DFT results

| Compound | Functional | Remark | Result |
|---|---|---|---|
| Sn$_3$Pt gate electrode on a-Al$_2$O$_3$ | r²SCAN | a learned potential made the glass; this method failed a lab check: effective work function on HfO₂ | effective work function 4.300 eV |
| crystalline W$_3$TiN$_4$ gate electrode on a-HfO$_2$, with 7 O/nm² at the interface | r²SCAN | a learned potential made the glass; this method failed its lab check | effective work function 5.115 eV |
| Cd$_3$Lu gate electrode on a-HfO$_2$ | r²SCAN | a learned potential made the glass; this method failed a lab check: effective work function on HfO₂ | effective work function 3.473 eV |
| BeTc gate electrode on a-HfO$_2$ | r²SCAN | a learned potential made the glass; this method failed a lab check: effective work function on HfO₂ | effective work function 3.919 eV |
| CdSr gate electrode on a-Al$_2$O$_3$ | r²SCAN | a learned potential made the glass; this method failed a lab check: effective work function on HfO₂ | effective work function 3.261 eV |
| crystalline NbTaN$_2$ gate electrode on a-HfO$_2$, with 4.5 O/nm² at the interface | r²SCAN | a learned potential made the glass; this method failed its lab check | effective work function 4.597 eV |
| InNi on amorphous ZrO2 | r²SCAN | a learned potential made the glass; this method failed a lab check: effective work function on HfO₂ | effective work function 4.096 eV |
| IrRu on amorphous SiO2 | r²SCAN | a learned potential made the glass | effective work function 4.558 eV; work function of the parted electrode 4.800 eV; unrelaxed work of separation 0.742 J/m² |
| Al3Ag on amorphous HfO2 | r²SCAN | a learned potential made the glass; this method failed a lab check: effective work function on HfO₂ | effective work function 3.475 eV |
| crystalline TaZr gate electrode on a-HfO$_2$, with 7 O/nm² at the interface | r²SCAN | a learned potential made the glass; this method failed its lab check | effective work function 3.538 eV |
| W$_3$Pb gate electrode on a-Al$_2$O$_3$ | r²SCAN | a learned potential made the glass; this method failed a lab check: effective work function on HfO₂ | effective work function 4.300 eV |
| crystalline HfTa gate electrode on a-HfSiO$_4$, with 7 O/nm² at the interface | r²SCAN | a learned potential made the glass; this method failed its lab check | effective work function 4.023 eV |
| crystalline Al$_3$Cr gate electrode on a-HfO$_2$ | r²SCAN | a learned potential made the glass; this method failed its lab check | effective work function 3.645 eV |
| crystalline Y gate electrode on a-HfO$_2$ | r²SCAN | a learned potential made the glass; this method failed its lab check | effective work function 3.360 eV |
| Mo3Cd on amorphous HfO2 | r²SCAN | a learned potential made the glass; this method failed a lab check: effective work function on HfO₂ | effective work function 3.828 eV |
| BiSb gate electrode on a-HfO$_2$ | r²SCAN | a learned potential made the glass; this method failed a lab check: effective work function on HfO₂ | effective work function 4.486 eV |
| crystalline Hf3Al on amorphous ZrO2 with 4.5 O/nm² between them | r²SCAN | a learned potential made the glass; this method failed its lab check | effective work function 3.698 eV |
| CrNb on amorphous HfSiO4 | r²SCAN | a learned potential made the glass; this method failed a lab check: effective work function on HfO₂ | effective work function 3.999 eV |
| crystalline Rh$_3$Cd gate electrode on a-HfO$_2$, with 4.5 O/nm² at the interface | r²SCAN | a learned potential made the glass; this method failed its lab check | effective work function 5.586 eV |
| Sb$_3$Tc gate electrode on a-Al$_2$O$_3$ | r²SCAN | a learned potential made the glass; this method failed a lab check: effective work function on HfO₂ | effective work function 4.690 eV |
| largely disordered CdW gate electrode on a-HfSiO$_4$, with 4.5 O/nm² at the interface | r²SCAN | a learned potential made the glass; this method failed its lab check | effective work function 4.486 eV |
| crystalline W$_3$TaC$_4$ gate electrode on a-ZrO$_2$, with 4.5 O/nm² at the interface | r²SCAN | a learned potential made the glass; this method failed its lab check | effective work function 4.019 eV |
| crystalline Zr$_3$TaN$_4$ gate electrode on a-HfO$_2$, with 4.5 O/nm² at the interface | r²SCAN | a learned potential made the glass; this method failed its lab check | effective work function 4.302 eV |
| crystalline MoW gate electrode on a-ZrO$_2$ | r²SCAN | a learned potential made the glass; this method failed its lab check | effective work function 3.945 eV |
| Ta$_3$Sc gate electrode on a-SiO$_2$ | r²SCAN | a learned potential made the glass | effective work function 3.623 eV; work function of the parted electrode 3.133 eV; unrelaxed work of separation 3.368 J/m² |
| ReZr gate electrode on a-HfO$_2$ | r²SCAN | a learned potential made the glass; this method failed a lab check: effective work function on HfO₂ | effective work function 3.549 eV |
| crystalline TiWN$_2$ gate electrode on a-ZrO$_2$, with 2 O/nm² at the interface | r²SCAN | a learned potential made the glass; this method failed its lab check | effective work function 4.184 eV |
| crystalline Ta$_3$Nb gate electrode on a-HfO$_2$, with 2 O/nm² at the interface | r²SCAN | a learned potential made the glass; this method failed its lab check | effective work function 3.816 eV |
| Bi3Ta on amorphous ZrO2 | r²SCAN | a learned potential made the glass; this method failed a lab check: effective work function on HfO₂ | effective work function 4.163 eV |
| Mo3Ir on amorphous HfO2 | r²SCAN | a learned potential made the glass; this method failed a lab check: effective work function on HfO₂ | effective work function 3.955 eV |
| crystalline Zr$_3$WN$_4$ gate electrode on a-HfO$_2$, with 2 O/nm² at the interface | r²SCAN | a learned potential made the glass; this method failed its lab check | effective work function 3.718 eV |
| crystalline MoOs gate electrode on a-Al$_2$O$_3$ | r²SCAN | a learned potential made the glass; this method failed its lab check | effective work function 4.549 eV |